At the DFT-PBEsol level, the band of the bend of OH bonded to two Zr (the higher in wavenumber of 2 such; 5 modes per cell) at the reacting site before the step O-H* + HfCl4 → O-HfCl3* + HCl on hydroxylated monoclinic ZrO2(-111), with 4.5 bridging OH per nm² (1.3 nm² cell) (remark: such values missed their lab check in r2SCAN+rVV10) shows an intensity-weighted average harmonic wavenumber of 763 cm-1.
According to r²SCAN+rVV10, the band of the torsion of OH bonded to Ge (the lower in wavenumber of 2 such; one mode per cell) at the reacting site after the step O-H* + Hf(NEtMe)4 → O-Hf(NEtMe)3* + HNEtMe on OH/H-terminated Ge(100)-(2×1) (one of each per dimer, all OH on the same side of the dimer row) (1.3 nm² surface cell) (remark: the product may have lower forms) has a harmonic normal-mode frequency of 300 cm-1 and a harmonic frequency of the deuterated isotopologue (D replacing H) of 213 cm-1.
At the ωB97X-D3(BJ) level, gaseous CrS2 (name: chromium disulfide) shows a mode 1 harmonic frequency (3 modes sorted low to high) of 104 cm-1, a mode 2 harmonic frequency (3 modes sorted low to high) of 294 cm-1 and a mode 3 harmonic frequency (3 modes sorted low to high) of 396 cm-1.
At the HSE06 at r²SCAN's lattice level, the B–Te complex (B_Si–Te_Si) in diamond cubic Si (charge 0, Cs but nearly C3v symmetry, local vibrational mode: the highest of 2) shows a harmonic vibrational frequency (64-site supercell, single k-point) of 670 cm-1.
According to ωB97X-D3(BJ), gaseous N2H⁺ (singlet, cation of: diazenyl radical) has a mode 1 harmonic frequency (4 modes sorted low to high) of 741 cm-1, a mode 2 harmonic frequency (4 modes sorted low to high) of 741 cm-1, a mode 3 harmonic frequency (4 modes sorted low to high) of 2427 cm-1 and a mode 4 harmonic frequency (4 modes sorted low to high) of 3402 cm-1.
According to rev-vdW-DF2, the band of the wag of NH2 bonded to Hf and Si (the lower in wavenumber of 2 such; one mode per cell) at the reacting site after the step N-H* + HfCl4 → N-HfCl3* + HCl on NH₂-functionalized (101) face of α-cristobalite SiO₂ (4.9 groups/nm²) (1.6 nm² surface cell) (remark: such values missed their lab check in r2SCAN+rVV10; one of several forms of this termination; the product may have lower forms) has a harmonic normal-mode frequency of 881 cm-1.
According to r²SCAN+rVV10, the band of the C-O stretch of CO bonded to Mo (the higher in wavenumber of 2 such; one mode per cell) at the reacting site after the step Mo(CO)6 → Mo(CO)5* + CO on β-Si3N4(0001) with 6.0 NH2 and 6.0 NH per nm² (1.5 nm² cell) (remark: such values missed their lab check in r2SCAN+rVV10; the product may have lower forms) has a harmonic normal-mode frequency of 2125 cm-1 and a harmonic frequency of the deuterated isotopologue (D replacing H) of 2125 cm-1.
At the DFT (r2SCAN) level, Sn on Hf's site next to interstitial N in monoclinic HfO2 [P21/c] (charge +1, C1 symmetry, local vibrational mode: the only one) (remark: its lab check passed, but had no case like this) shows a mode frequency (harmonic) of 886 cm-1, a harmonic vibrational frequency with the defect's ¹⁴N replaced by ¹⁵N of 871 cm-1 and an ω_harm (¹⁶O→¹⁸O, one O at 1.45 Å from defect N) of 870 cm-1.
At the PBEsol at r²SCAN's lattice level, Si on C's site next to interstitial O in 4H-SiC [P63mc] (4H polytype, charge 0, C1 symmetry, local vibrational mode: the highest of 3 found about its light atoms, an asymmetric Si-O-Si stretch) (remark: the structure changed as it relaxed) shows a mode frequency (harmonic) of 1144 cm-1.
At the ωB97X-D3(BJ) level, gaseous NbO2Br⁺ (doublet, cation of: bromodioxoniobium) shows a mode 1 harmonic frequency (6 modes sorted low to high) of 140 cm-1, a mode 2 harmonic frequency (6 modes sorted low to high) of 182 cm-1, a mode 3 harmonic frequency (6 modes sorted low to high) of 218 cm-1, a mode 4 harmonic frequency (6 modes sorted low to high) of 369 cm-1, a mode 5 harmonic frequency (6 modes sorted low to high) of 665 cm-1 and a mode 6 harmonic frequency (6 modes sorted low to high) of 1073 cm-1.
At the r²SCAN+rVV10 level, the band of the C-C stretch of CH bonded to two C and Ru (the 2nd highest in wavenumber of 4 such; one mode per cell) at the reacting site after the step aniline → NHPh* + H* (aniline dissociates at a bond to H) on uncovered (0001) face of ruthenium (1.0 nm² surface cell) (remark: such values missed their lab check in r2SCAN+rVV10; the product may have lower forms) shows a harmonic normal-mode frequency of 1365 cm-1 and a harmonic frequency of the deuterated isotopologue (D replacing H) of 1350 cm-1.
According to ωB97X-D3(BJ), gaseous AuBr3⁺ (doublet, rearranged, cation of: gold tribromide) has a mode 1 harmonic frequency (6 modes sorted low to high) of 37 cm-1, a mode 2 harmonic frequency (6 modes sorted low to high) of 49 cm-1, a mode 3 harmonic frequency (6 modes sorted low to high) of 82 cm-1, a mode 4 harmonic frequency (6 modes sorted low to high) of 190 cm-1, a mode 5 harmonic frequency (6 modes sorted low to high) of 246 cm-1 and a mode 6 harmonic frequency (6 modes sorted low to high) of 337 cm-1.
At the HSE06 at r²SCAN's lattice level, the Al–H complex (Al_Hf–Hᵢ) in ordered Hf₀.₅Zr₀.₅O₂ [Pc, #7] (polar orthorhombic phase, Hf and Zr in alternate (001) planes, charge -2, C1 symmetry, local vibrational mode: the 2nd highest of 3) shows a harmonic vibrational frequency (96-site supercell, single k-point) of 1210 cm-1.
At the HSE06 at r²SCAN's lattice level, the C–C complex (C_N–C_N) in sinoite (Si₂N₂O) (charge +2, C1 symmetry, local vibrational mode: the 2nd highest of 2, mainly a stretch of Si-C, in a phonon gap) (remark: its lab check passed, but had no case like this; the structure may be metastable in r2SCAN; may lie within the host's longitudinal optical band) shows a mode frequency (harmonic) of 798 cm-1.
At the PBEsol at r²SCAN's lattice level, the Zn–H complex (Zn_Al–Hᵢ) in w-AlN (charge 0, C3v symmetry, local vibrational mode: the only one, mainly a stretch of N-H) shows a mode frequency (harmonic) of 3371 cm-1.
At the ωB97X-D3(BJ) level, gaseous CoBr3⁺ (quartet, rearranged, cation of: cobalt tribromide) shows a mode 1 harmonic frequency (6 modes sorted low to high) of 25 cm-1, a mode 2 harmonic frequency (6 modes sorted low to high) of 33 cm-1, a mode 3 harmonic frequency (6 modes sorted low to high) of 99 cm-1, a mode 4 harmonic frequency (6 modes sorted low to high) of 140 cm-1, a mode 5 harmonic frequency (6 modes sorted low to high) of 337 cm-1 and a mode 6 harmonic frequency (6 modes sorted low to high) of 395 cm-1.
According to RPBE at r²SCAN's lattice, a substitutional Si impurity at the Ga site (Si_Ga) in ZnGaInO₄ [P2/m, #10] (Ga and Zn ordered in rows, charge +1, Cs symmetry, local vibrational mode: the 2nd highest of 4) (remark: its lab check passed, but had no case like this) has a mode frequency (harmonic) of 839 cm-1.
At the r²SCAN+rVV10 level, the band of the antisymmetric Hf-Cl stretch of Cl bonded to Hf (2 modes per cell) at the reacting site after the step C-H* + HfCl4 → C-HfCl3* + HCl on H/diamond(111) (one H on each outermost C) (0.9 nm² surface cell) (remark: the product may have lower forms) shows an intensity-weighted average harmonic wavenumber of 372 cm-1.
At the ωB97X-D3(BJ) level, gaseous CoHCl2 (name: dichlorohydridocobalt) shows a mode 1 harmonic frequency (6 modes sorted low to high) of 102 cm-1, a mode 2 harmonic frequency (6 modes sorted low to high) of 124 cm-1, a mode 3 harmonic frequency (6 modes sorted low to high) of 359 cm-1, a mode 4 harmonic frequency (6 modes sorted low to high) of 440 cm-1, a mode 5 harmonic frequency (6 modes sorted low to high) of 523 cm-1 and a mode 6 harmonic frequency (6 modes sorted low to high) of 1991 cm-1.
According to ωB97X-D3(BJ), gaseous NiClBr⁻ (doublet, anion of: bromochloronickel) has a mode 1 harmonic frequency (4 modes sorted low to high) of 42 cm-1, a mode 2 harmonic frequency (4 modes sorted low to high) of 88 cm-1, a mode 3 harmonic frequency (4 modes sorted low to high) of 220 cm-1 and a mode 4 harmonic frequency (4 modes sorted low to high) of 375 cm-1.
According to ωB97X-D3(BJ), gaseous RhS2 (name: rhodium disulfide) (remark: a ground state's spin is unsure; a species has a lower, rearranged form) has a mode 1 harmonic frequency (3 modes sorted low to high) of 158 cm-1, a mode 2 harmonic frequency (3 modes sorted low to high) of 462 cm-1 and a mode 3 harmonic frequency (3 modes sorted low to high) of 538 cm-1.
According to DFT (r2SCAN), the H–O complex (Hᵢ–Oᵢ) in zinc-blende Si₀.₅Ge₀.₅ [F4̄3m, #216] (an ordered alloy, charge -1, Cs symmetry, local vibrational mode: the 4th highest of 8, a bend or wag of H across its bond to Si) has a mode frequency (harmonic) of 787 cm-1, a harmonic frequency with the defect's H replaced by D of 570 cm-1 and a harmonic LVM frequency ω with one ³⁰Si instead of ²⁸Si at a distance of 1.60 Å from the defect H atom of 786 cm-1.
At the rev-vdW-DF2 level, the band of the bend of OH bonded to two Ga (the 6th highest in wavenumber of 6 such; 2 modes per cell) on hydroxylated (010) β-Ga₂O₃ (OH coverage: 5.8 nm⁻² terminal, 5.8 nm⁻² bridging) (1.4 nm² surface cell) (remark: such values missed their lab check in r2SCAN+rVV10) shows an intensity-weighted average harmonic wavenumber of 663 cm-1.
At the RPBE at r²SCAN's lattice level, the La–H complex (La_Al–Hᵢ) in α-Al₂O₃ (charge -1, C1 symmetry, local vibrational mode: the 2nd highest of 3) shows a harmonic vibrational frequency (80-site supercell, single k-point) of 1414 cm-1.
At the ωB97X-D3(BJ) level, gaseous CBrI⁻ (doublet, anion of: bromoiodomethylene) shows a mode 1 harmonic frequency (3 modes sorted low to high) of 129 cm-1, a mode 2 harmonic frequency (3 modes sorted low to high) of 429 cm-1 and a mode 3 harmonic frequency (3 modes sorted low to high) of 486 cm-1.